Calculated properties

| crystal | case | theory | remark | result |
|---|---|---|---|---|
| α-GaN | Ge<sub>N</sub>, net spin 2 μB at charge +3 and 3 μB at charge +2 | DD-r²SCAN + one-dimensional multiphonon theory with HSE06 coupling | one charge is never the lowest (negative U); the same atoms are lower as another defect; the spin is unsure; the carrier changes its orbital on the way; one vibration describes it poorly; from an extrapolated curve; other routes probably dominate; depends on where the coupling is taken; such values missed their lab check badly, and real capture can be far faster | electron capture cross-section σ<sub>n</sub> at 300 K via direct multiphonon emission, defect charge q = +3 before capture 3.6e-16 cm² |
| a-InGaZnO<sub>4</sub> | O atom (bonded to 1 In, 1 Ga and 2 Zn; 3.89 Å from the defect) at interstitial H (charge +1; as a hydroxyl; nearest metals Zn at 2.4 Å, In at 2.7 Å, In at 2.9 Å, Zn at 2.9 Å and In at 2.9 Å) | LAK on r²SCAN geometries | such values missed their lab check; a learned potential made the glass; includes a lasting rearrangement of the glass | ¹⁷O QCC (C_Q) -2.58 MHz |
| OH-terminated amorphous SiO<sub>2</sub> (4.1 OH nm⁻²) | reaction C3H9Si* + H2 → C3H10Si + H* at a full inhibitor layer of (diethylamino)trimethylsilane (bound by SiMe3(NEt2) + H* → SiC3H9* + C4H11N; 2.8 per nm²), 1.45 nm² cell | r²SCAN+rVV10 | one patch of a glass that a learned potential made; the slab has a lower form | d<sub>TS</sub>(Si–H) of the bond formed in the reaction 1.72 angstrom; d<sub>TS</sub>(H–O) of the bond formed in the reaction 1.26 angstrom; H-H separation in the transition state, bond broken in the reaction 0.95 angstrom; d<sub>TS</sub>(Si–O) of the bond cleaved in the reaction 2.10 angstrom; lower limit of the transition-state imaginary frequency 992 cm⁻¹; ZPE correction to the transition-state energy, relative to the separated reactants 0.10 eV |
| 4H-SiC(0001), with one H on each top Si atom, after adsorbing 4.1 H per nm² | 0.98 nm² cell | r²SCAN+rVV10 | a rebuilt layer, which a real surface needn't reach; on the hexagonally stacked one of this polytype's two terraces | mean Bader charge before modification of surface C bonded to 1 H of the added atoms -2.89 e; mean QTAIM (Bader) atomic charge of surface C in the modified surface, 1 added H attached -2.20 e; initial mean bond distance to back-bonded Si neighbours, intact bonds, for surface C that takes up 1 added H 1.883 angstrom; mean C–Si back-bond length after modification, intact back bonds of surface C bonded to 1 added H 1.868 angstrom |